First-principles data

LDA gives NiPt4Co5 in #47 a lowest optical phonon at the zone centre (negative if imaginary) of 53.85 cm⁻¹. PET-OMat-S (machine-learned potential) gives a sheet of PuI3 a lowest optical phonon at the zone centre (negative if imaginary) of 32.73 cm⁻¹.